First-principles data

## low-cristobalite SiO₂(101) carrying 4.9 surface-bound NH₂ species per nm², inhibitor layer of butanethiol (bound by BuSH + NH2* → C4H9S* + NH3), cell footprint 1.63 nm²
optB88-vdW//r²SCAN+rVV10 results
remark: r2SCAN+rVV10 missed its lab check on layers' densities and losses; the slab has a lower form; this layer may not form
saturation coverage (until sites run out or further molecules gain over 0.5 eV less than the first): 4.9 molecules per nm²